Calculations on a surface Ru atom (bonded to 9 Ru, and to O of the adsorbate; 1.2 Å below the adsorbate-free surface's top heavy atom) beside intact adsorbed SiMe3(OH) on (2×2)-O/Ru(0001) (0.25 ML, hcp hollow) (coverage 0.99 per nm²) with RPBE ΔSCF on r2SCAN+rVV10 geometries (remark: its lab check passed, but had no case like this) yield a Ru 3d5/2 core-level binding energy (CLBE, Fermi-level reference, aligned to one measured peak) of 279.71 eV and a Ru 3d5/2 binding energy shift relative to the substrate peak of -0.28 eV. With PBEsol ΔSCF on r2SCAN+rVV10 geometries, we obtain for a Ru atom (bonded to 6 C, and to 4 Co of the surface) of intact adsorbed RuCp2 on adsorbate-free Co(0001) (coverage 1.19 per nm²) (remark: its lab check passed, but had no case like this; partly dissociated, with a bond stretched by over 18%; its calibration, in a metal, may not carry over; at best metastable, as a reacted form is lower; about the mean of a spin-split line; less sure for a transition metal in a compound) a Ru 3d5/2 core-level binding energy (CLBE, Fermi-level reference, aligned to one measured peak) of 279.66 eV. Calculations on a Ru atom (bonded to 6 C, and to 4 Ir of the surface) of intact adsorbed RuCp2 on adsorbate-free Ir(111) (coverage 0.98 per nm²) with r2SCAN ΔSCF on r2SCAN+rVV10 geometries (remark: its lab check passed, but had no case like this; partly dissociated, with a bond stretched by over 18%; its calibration, in a metal, may not carry over; at best metastable, as a reacted form is lower; less sure for a transition metal in a compound) yield a Ru 3d5/2 core-level binding energy (CLBE, Fermi-level reference, aligned to one measured peak) of 279.94 eV.